Calculated properties

At the r2SCAN meta-GGA level, an O atom (bonded to 3 In and 1 Zn; 3.86 Å from the defect) at interstitial H (charge -1; as H on metal; nearest metals In at 1.8 Å, Ga at 2.0 Å, Ga at 2.6 Å, Zn at 2.8 Å and In at 3.4 Å) in amorphous oxide with a metal composition of In:Ga:Zn = 5:1:3 (remark: not checked against measurements; a learned potential made the glass; usually not the lowest form at this charge; without the cell's charged background, about 0.2 eV higher per unit of positive charge; with the core hole its sign may differ) shows an initial-state ΔBE(O 1s) vs. the O mean in the defect-free film of -0.13 eV and a ΔEB(O 1s, initial state) with respect to the same site in the defect-free cell of -0.04 eV. At the r2SCAN meta-GGA level, an O atom (bonded to 1 In, 1 Ga and 1 Zn; 3.27 Å from the defect) at an O vacancy (charge +2; the missing O was bonded to 2 In and 1 Ga; nearest metals In at 2.3 Å, Ga at 2.9 Å, In at 3.0 Å, Ga at 3.7 Å and Ga at 3.8 Å) in amorphous form of InGaZnO4 (remark: not checked against measurements; a learned potential made the glass; without the cell's charged background, about 0.2 eV higher per unit of positive charge; with the core hole its sign may differ) shows an initial-state ΔBE(O 1s) vs. the O mean in the defect-free film of -0.54 eV and a ΔEB(O 1s, initial state) with respect to the same site in the defect-free cell of 0.00 eV. At the r2SCAN meta-GGA level, an O atom (bonded to 4 Zn; 3.60 Å from the defect) at interstitial H (charge +1; as a hydroxyl; nearest metals Ga at 2.5 Å, Zn at 2.5 Å, Zn at 2.5 Å, Zn at 2.6 Å and Zn at 2.9 Å) in amorphous oxide with a metal composition of In:Ga:Zn = 1:1:4 (remark: not checked against measurements; a learned potential made the glass; without the cell's charged background, about 0.2 eV higher per unit of positive charge; with the core hole its sign may differ) shows an initial-state ΔBE(O 1s) vs. the O mean in the defect-free film of 0.18 eV and a ΔEB(O 1s, initial state) with respect to the same site in the defect-free cell of 0.20 eV. At the r2SCAN meta-GGA level, an O atom (bonded to 1 In and 3 Zn; 3.26 Å from the defect) at an O vacancy (charge +2; the missing O was bonded to 2 In and 2 Zn; nearest metals Zn at 2.0 Å, Zn at 2.4 Å, In at 2.4 Å, In at 2.7 Å and Zn at 3.0 Å) in amorphous oxide with a metal composition of In:Ga:Zn = 5:1:6 (remark: not checked against measurements; a learned potential made the glass; without the cell's charged background, about 0.2 eV higher per unit of positive charge; with the core hole its sign may differ) shows an initial-state ΔBE(O 1s) vs. the O mean in the defect-free film of 0.04 eV and a ΔEB(O 1s, initial state) with respect to the same site in the defect-free cell of -0.28 eV. According to r2SCAN meta-GGA, an O atom (bonded to 3 Ga; 3.23 Å from the defect) at an O vacancy (charge 0; the missing O was bonded to 3 Ga; nearest metals Ga at 1.5 Å, Ga at 1.6 Å, Ga at 2.2 Å, Ga at 3.4 Å and Ga at 3.5 Å) in amorphous form of Ga2O3 (remark: not checked against measurements; a learned potential made the glass; with the core hole its sign may differ) has an initial-state ΔBE(O 1s) vs. the O mean in the defect-free film of 0.05 eV and a ΔEB(O 1s, initial state) with respect to the same site in the defect-free cell of -0.23 eV. At the r2SCAN meta-GGA level, an O atom (bonded to 1 In, 1 Ga and 2 Zn; 2.58 Å from the defect) at an O vacancy holding two H (charge 0; as two H on metals; the missing O was bonded to 1 Ga and 3 Zn; nearest metals Ga at 1.8 Å, Zn at 2.0 Å, Zn at 2.2 Å, Zn at 2.2 Å and Ga at 3.0 Å) in amorphous In-Ga-Zn oxide (In:Ga:Zn = 1:3:2) (remark: not checked against measurements; a learned potential made the glass; with the core hole its sign may differ) shows an initial-state ΔBE(O 1s) vs. the O mean in the defect-free film of 0.15 eV and a ΔEB(O 1s, initial state) with respect to the same site in the defect-free cell of 0.29 eV. At the r2SCAN meta-GGA level, an O atom (bonded to 4 In; 3.49 Å from the defect) at interstitial H (charge -1; as H on metal; nearest metals In at 1.8 Å, In at 2.0 Å, In at 2.9 Å, In at 3.0 Å and Ga at 3.0 Å) in amorphous In-Ga-Zn oxide (In:Ga:Zn = 4:1:1) (remark: not checked against measurements; a learned potential made the glass; usually not the lowest form at this charge; without the cell's charged background, about 0.2 eV higher per unit of positive charge; with the core hole its sign may differ) shows an initial-state ΔBE(O 1s) vs. the O mean in the defect-free film of -0.14 eV and a ΔEB(O 1s, initial state) with respect to the same site in the defect-free cell of -0.06 eV. At the r2SCAN meta-GGA level, an O atom (bonded to 1 Ga and 3 Zn; 3.84 Å from the defect) at an O vacancy (charge 0; the missing O was bonded to 1 Ga and 3 Zn; nearest metals Ga at 1.6 Å, Zn at 1.8 Å, Zn at 2.5 Å, Zn at 2.7 Å and Ga at 3.6 Å) in gallium zinc oxide (amorphous, 1 Ga per 1 Zn) (remark: not checked against measurements; a learned potential made the glass; with the core hole its sign may differ) shows an initial-state ΔBE(O 1s) vs. the O mean in the defect-free film of 0.45 eV and a ΔEB(O 1s, initial state) with respect to the same site in the defect-free cell of 0.26 eV. At the r2SCAN meta-GGA level, an O atom (bonded to 1 In and 3 Zn; 2.46 Å from the defect) at interstitial H (charge +1; as a hydroxyl; nearest metals Zn at 2.4 Å, Zn at 2.4 Å, Zn at 2.5 Å, Zn at 2.9 Å and Zn at 2.9 Å) in indium zinc oxide (amorphous, 1 In per 3 Zn) (remark: not checked against measurements; a learned potential made the glass; without the cell's charged background, about 0.2 eV higher per unit of positive charge; with the core hole its sign may differ) shows an initial-state ΔBE(O 1s) vs. the O mean in the defect-free film of 0.03 eV and a ΔEB(O 1s, initial state) with respect to the same site in the defect-free cell of 0.27 eV. At the r2SCAN meta-GGA level, an O atom (bonded to 1 Ga and 2 Zn; to 1 Ga and 3 Zn without the defect; 2.36 Å from the defect) at an O vacancy holding one H (charge -1; as H on metal; the missing O was bonded to 1 Ga and 3 Zn; nearest metals Ga at 1.7 Å, Zn at 2.0 Å, Zn at 2.7 Å, Zn at 3.1 Å and Zn at 3.2 Å) in amorphous In-Ga-Zn oxide (In:Ga:Zn = 1:3:6) (remark: not checked against measurements; a learned potential made the glass; it may ionize in a larger cell; metals trap two of the electrons, and in HSE06 such forms are almost never as stable as charge +1; without the cell's charged background, about 0.2 eV higher per unit of positive charge; with the core hole its sign may differ) shows an initial-state ΔBE(O 1s) vs. the O mean in the defect-free film of -0.49 eV and a ΔEB(O 1s, initial state) with respect to the same site in the defect-free cell of -0.33 eV. At the r2SCAN meta-GGA level, an O atom (bonded to 1 In, 1 Ga and 2 Zn; 3.46 Å from the defect) at an O vacancy (charge +2; the missing O was bonded to 3 In and 1 Zn; nearest metals In at 2.2 Å, In at 2.6 Å, Zn at 2.7 Å, In at 2.7 Å and In at 3.3 Å) in amorphous oxide with a metal composition of In:Ga:Zn = 2:1:1 (remark: not checked against measurements; a learned potential made the glass; includes a lasting rearrangement of the glass; without the cell's charged background, about 0.2 eV higher per unit of positive charge; with the core hole its sign may differ) shows an initial-state ΔBE(O 1s) vs. the O mean in the defect-free film of -0.17 eV and a ΔEB(O 1s, initial state) with respect to the same site in the defect-free cell of -0.07 eV. According to r2SCAN meta-GGA, an O atom (bonded to 4 In; 3.74 Å from the defect) at interstitial H (charge -1; as a hydroxyl; nearest metals In at 2.4 Å, In at 2.5 Å, In at 2.5 Å, In at 2.6 Å and In at 3.1 Å) in amorphous oxide with a metal composition of In:Ga:Zn = 10:1:1 (remark: not checked against measurements; a learned potential made the glass; it may ionize in a larger cell; metals trap two of the electrons, and in HSE06 such forms are almost never as stable as charge +1; includes a lasting rearrangement of the glass; without the cell's charged background, about 0.2 eV higher per unit of positive charge; with the core hole its sign may differ) has an initial-state ΔBE(O 1s) vs. the O mean in the defect-free film of -0.18 eV and a ΔEB(O 1s, initial state) with respect to the same site in the defect-free cell of 0.14 eV. According to r2SCAN meta-GGA, an O atom (bonded to 3 Ga; 2.94 Å from the defect) at interstitial H (charge -1; as a hydroxyl; nearest metals Ga at 2.4 Å, Ga at 2.4 Å, Zn at 2.9 Å, Ga at 2.9 Å and Ga at 3.3 Å) in gallium zinc oxide (amorphous, 5 Ga per 1 Zn) (remark: not checked against measurements; a learned potential made the glass; metals trap two of the electrons, and in HSE06 such forms are almost never as stable as charge +1; without the cell's charged background, about 0.2 eV higher per unit of positive charge; with the core hole its sign may differ) has an initial-state ΔBE(O 1s) vs. the O mean in the defect-free film of 0.42 eV and a ΔEB(O 1s, initial state) with respect to the same site in the defect-free cell of 0.16 eV. At the r2SCAN meta-GGA level, an O atom (bonded to 3 In and 1 Ga; 3.58 Å from the defect) at an O vacancy holding two H (charge +2; as one H on metal and a hydroxyl; the missing O was bonded to 1 In and 2 Ga; nearest metals Ga at 1.7 Å, Ga at 2.2 Å, In at 2.4 Å, In at 3.2 Å and Ga at 3.4 Å) in indium gallium oxide (amorphous, 3 In per 1 Ga) (remark: not checked against measurements; a learned potential made the glass; includes a lasting rearrangement of the glass; without the cell's charged background, about 0.2 eV higher per unit of positive charge; with the core hole its sign may differ) shows an initial-state ΔBE(O 1s) vs. the O mean in the defect-free film of 0.41 eV and a ΔEB(O 1s, initial state) with respect to the same site in the defect-free cell of 0.01 eV. At the r2SCAN meta-GGA level, an O atom (neighbours Zn at 2.02 Å (which has 4 O), In at 2.10 Å (5 O), In at 2.17 Å (5 O), Zn at 2.39 Å (5 O)) in amorphous oxide with a metal composition of In:Ga:Zn = 3:1:2 (defect-free, quenched sample 5) (remark: not checked against measurements; a learned potential made the glass) shows an initial-state ΔBE(O 1s) vs. the O mean in the defect-free film of -0.31 eV. According to r2SCAN meta-GGA, an O atom (bonded to 2 In, 1 Ga and 1 Zn; 3.94 Å from the defect) at an O vacancy (charge 0; the missing O was bonded to 1 In, 1 Ga and 2 Zn; nearest metals Zn at 1.6 Å, Zn at 1.7 Å, In at 2.1 Å, Ga at 2.9 Å and Ga at 3.7 Å) in amorphous oxide with a metal composition of In:Ga:Zn = 1:1:2 (remark: not checked against measurements; a learned potential made the glass; includes a lasting rearrangement of the glass; with the core hole its sign may differ) has an initial-state ΔBE(O 1s) vs. the O mean in the defect-free film of 0.18 eV and a ΔEB(O 1s, initial state) with respect to the same site in the defect-free cell of -0.01 eV. At the r2SCAN meta-GGA level, an O atom (bonded to 2 In and 2 Zn; 3.31 Å from the defect) at an O vacancy (charge +2; the missing O was bonded to 2 In, 1 Ga and 1 Zn; nearest metals Zn at 2.0 Å, In at 2.3 Å, In at 2.4 Å, Ga at 2.5 Å and Ga at 2.7 Å) in amorphous oxide with a metal composition of In:Ga:Zn = 4:2:3 (remark: not checked against measurements; a learned potential made the glass; without the cell's charged background, about 0.2 eV higher per unit of positive charge; with the core hole its sign may differ) shows an initial-state ΔBE(O 1s) vs. the O mean in the defect-free film of -0.31 eV and a ΔEB(O 1s, initial state) with respect to the same site in the defect-free cell of 0.15 eV. At the r2SCAN meta-GGA level, an O atom (bonded to 4 In; 3.24 Å from the defect) at an O vacancy holding one H (charge +1; as H on metal; the missing O was bonded to 3 In; nearest metals In at 2.1 Å, In at 2.3 Å, In at 2.5 Å, In at 3.1 Å and In at 3.2 Å) in indium zinc oxide (amorphous, 5 In per 1 Zn) (remark: not checked against measurements; a learned potential made the glass; without the cell's charged background, about 0.2 eV higher per unit of positive charge; with the core hole its sign may differ) shows an initial-state ΔBE(O 1s) vs. the O mean in the defect-free film of 0.18 eV and a ΔEB(O 1s, initial state) with respect to the same site in the defect-free cell of 0.11 eV. At the r2SCAN meta-GGA level, an O atom (bonded to 3 In and 1 Ga; 2.80 Å from the defect) at interstitial H (charge -1; as H on metal; nearest metals Zn at 1.7 Å, In at 1.9 Å, In at 3.0 Å, In at 3.3 Å and Ga at 3.4 Å) in amorphous oxide with a metal composition of In:Ga:Zn = 3:1:1 (remark: not checked against measurements; a learned potential made the glass; usually not the lowest form at this charge; without the cell's charged background, about 0.2 eV higher per unit of positive charge; with the core hole its sign may differ) shows an initial-state ΔBE(O 1s) vs. the O mean in the defect-free film of 1.04 eV and a ΔEB(O 1s, initial state) with respect to the same site in the defect-free cell of 0.27 eV. At the r2SCAN meta-GGA level, an O atom (bonded to 3 In and 1 Zn; 3.74 Å from the defect) at an O vacancy holding one H (charge +1; as H on metal; the missing O was bonded to 1 In and 3 Zn; nearest metals Zn at 1.9 Å, In at 1.9 Å, Zn at 2.1 Å, Zn at 2.6 Å and Zn at 3.3 Å) in indium zinc oxide (amorphous, 1 In per 1 Zn) (remark: not checked against measurements; a learned potential made the glass; without the cell's charged background, about 0.2 eV higher per unit of positive charge; with the core hole its sign may differ) shows an initial-state ΔBE(O 1s) vs. the O mean in the defect-free film of 0.46 eV and a ΔEB(O 1s, initial state) with respect to the same site in the defect-free cell of 0.04 eV. At the r2SCAN meta-GGA level, an O atom (bonded to 2 Ga and 1 Zn; 3.18 Å from the defect) at an O vacancy (charge +2; the missing O was bonded to 1 In and 2 Ga; nearest metals Ga at 2.4 Å, In at 2.5 Å, Ga at 2.9 Å, Ga at 2.9 Å and Ga at 3.3 Å) in amorphous oxide with a metal composition of In:Ga:Zn = 1:4:1 (remark: not checked against measurements; a learned potential made the glass; without the cell's charged background, about 0.2 eV higher per unit of positive charge; with the core hole its sign may differ) shows an initial-state ΔBE(O 1s) vs. the O mean in the defect-free film of 0.23 eV and a ΔEB(O 1s, initial state) with respect to the same site in the defect-free cell of 0.21 eV. At the r2SCAN meta-GGA level, an O atom (bonded to 1 Ga and 2 Zn; 3.24 Å from the defect) at an O vacancy holding two H (charge 0; as two H on metals; the missing O was bonded to 1 Ga and 3 Zn; nearest metals Zn at 1.7 Å, Zn at 1.9 Å, Zn at 1.9 Å, Ga at 2.4 Å and In at 3.5 Å) in amorphous oxide with a metal composition of In:Ga:Zn = 1:2:1 (remark: not checked against measurements; a learned potential made the glass; includes a lasting rearrangement of the glass; with the core hole its sign may differ) shows an initial-state ΔBE(O 1s) vs. the O mean in the defect-free film of -0.55 eV and a ΔEB(O 1s, initial state) with respect to the same site in the defect-free cell of 0.08 eV. According to r2SCAN meta-GGA, an O atom (bonded to 3 In; 3.30 Å from the defect) at interstitial H (charge -1; as a hydroxyl; nearest metals In at 2.3 Å, In at 2.6 Å, In at 2.7 Å, In at 2.8 Å and In at 3.0 Å) in amorphous In2O3 (remark: not checked against measurements; a learned potential made the glass; it may ionize in a larger cell; metals trap two of the electrons, and in HSE06 such forms are almost never as stable as charge +1; includes a lasting rearrangement of the glass; without the cell's charged background, about 0.2 eV higher per unit of positive charge; with the core hole its sign may differ) has an initial-state ΔBE(O 1s) vs. the O mean in the defect-free film of -0.29 eV and a ΔEB(O 1s, initial state) with respect to the same site in the defect-free cell of -0.10 eV. According to r2SCAN meta-GGA, an O atom (bonded to 1 In and 2 Ga; 2.51 Å from the defect) (the lower in shift of 2 such) at interstitial H (charge -1; as H on metal; nearest metals Ga at 1.6 Å, In at 1.9 Å, Ga at 2.7 Å, In at 2.9 Å and Ga at 3.0 Å) in indium gallium oxide (amorphous, 1 In per 1 Ga) (remark: not checked against measurements; a learned potential made the glass; usually not the lowest form at this charge; without the cell's charged background, about 0.2 eV higher per unit of positive charge; with the core hole its sign may differ) has an initial-state ΔBE(O 1s) vs. the O mean in the defect-free film of -0.07 eV and a ΔEB(O 1s, initial state) with respect to the same site in the defect-free cell of -0.21 eV. According to r2SCAN meta-GGA, an O atom (bonded to 3 In; to 3 In and 1 Zn without the defect; 3.59 Å from the defect) at interstitial H (charge -1; as a hydroxyl; nearest metals Zn at 2.3 Å, Ga at 2.5 Å, In at 2.7 Å, In at 2.7 Å and In at 2.7 Å) in amorphous In-Ga-Zn oxide (In:Ga:Zn = 3:2:1) (remark: not checked against measurements; a learned potential made the glass; it may ionize in a larger cell; metals trap two of the electrons, and in HSE06 such forms are almost never as stable as charge +1; includes a lasting rearrangement of the glass; without the cell's charged background, about 0.2 eV higher per unit of positive charge; with the core hole its sign may differ) has an initial-state ΔBE(O 1s) vs. the O mean in the defect-free film of -0.91 eV and a ΔEB(O 1s, initial state) with respect to the same site in the defect-free cell of -0.75 eV. According to r2SCAN meta-GGA, an O atom (bonded to 1 In, 1 Ga and 1 Zn; 3.06 Å from the defect) at interstitial H (charge -1; as H on metal; nearest metals In at 1.7 Å, Ga at 2.5 Å, Ga at 2.6 Å, Zn at 3.2 Å and Ga at 3.3 Å) in amorphous In-Ga-Zn oxide (In:Ga:Zn = 2:2:1) (remark: not checked against measurements; a learned potential made the glass; usually not the lowest form at this charge; includes a lasting rearrangement of the glass; without the cell's charged background, about 0.2 eV higher per unit of positive charge; with the core hole its sign may differ) has an initial-state ΔBE(O 1s) vs. the O mean in the defect-free film of -0.65 eV and a ΔEB(O 1s, initial state) with respect to the same site in the defect-free cell of -0.02 eV. At the r2SCAN meta-GGA level, an O atom (bonded to 3 In and 1 Ga; 3.85 Å from the defect) at interstitial H (charge -1; as H on metal; nearest metals In at 1.8 Å, In at 2.2 Å, In at 2.5 Å, In at 3.0 Å and In at 3.2 Å) in indium gallium oxide (amorphous, 2 In per 1 Ga) (remark: not checked against measurements; a learned potential made the glass; usually not the lowest form at this charge; includes a lasting rearrangement of the glass; without the cell's charged background, about 0.2 eV higher per unit of positive charge; with the core hole its sign may differ) shows an initial-state ΔBE(O 1s) vs. the O mean in the defect-free film of 0.79 eV and a ΔEB(O 1s, initial state) with respect to the same site in the defect-free cell of 0.22 eV. At the r2SCAN meta-GGA level, an O atom (bonded to 1 In and 3 Zn; 3.85 Å from the defect) at an O vacancy holding two H (charge +2; as one H on metal and a hydroxyl; the missing O was bonded to 2 In and 2 Zn; nearest metals Zn at 2.0 Å, In at 2.1 Å, In at 2.6 Å, Zn at 3.0 Å and Zn at 3.0 Å) in indium zinc oxide (amorphous, 1 In per 2 Zn) (remark: not checked against measurements; a learned potential made the glass; without the cell's charged background, about 0.2 eV higher per unit of positive charge; with the core hole its sign may differ) shows an initial-state ΔBE(O 1s) vs. the O mean in the defect-free film of 0.63 eV and a ΔEB(O 1s, initial state) with respect to the same site in the defect-free cell of 0.09 eV. According to r2SCAN meta-GGA, an O atom (bonded to 3 Ga; 3.18 Å from the defect) at an O vacancy holding one H (charge +1; as H on metal; the missing O was bonded to 2 Ga and 1 Zn; nearest metals Ga at 1.7 Å, Zn at 2.9 Å, Ga at 3.0 Å, Zn at 3.4 Å and Zn at 3.4 Å) in gallium zinc oxide (amorphous, 1 Ga per 2 Zn) (remark: not checked against measurements; a learned potential made the glass; without the cell's charged background, about 0.2 eV higher per unit of positive charge; with the core hole its sign may differ) has an initial-state ΔBE(O 1s) vs. the O mean in the defect-free film of 0.47 eV and a ΔEB(O 1s, initial state) with respect to the same site in the defect-free cell of 0.05 eV.